Calculated properties

| Crystal | Space group | System | Functional | Result |
|---|---|---|---|---|
| rhombohedral BaBi<sub>2</sub>O<sub>4</sub> | R-3m, rhombohedral | ultrathin sheet, 3L | PBEsol | electron affinity (EA) 2.1 eV |
| W2TiSi2C5 | R3m | Ge substituting for Si (site 2 of 2), 1 in 8 | r2SCAN | a-axis lattice constant 3.158 Å; lattice constant c 41.59 Å; average of the 4 shortest interatomic distances from the doping site 1.989 Å; ΔV/V (per-atom volumes) 0.756 % |